Simulation summary

RPBE predicts that diffusion of the O interstitial or interstitialcy along the Σ13 (510)[001] symmetric tilt grain boundary in rock-salt TiN (remark: not checked against measurements) has a defect segregation energy, E_seg, from the TiN bulk to the boundary (negative for attraction) of -5.73 eV.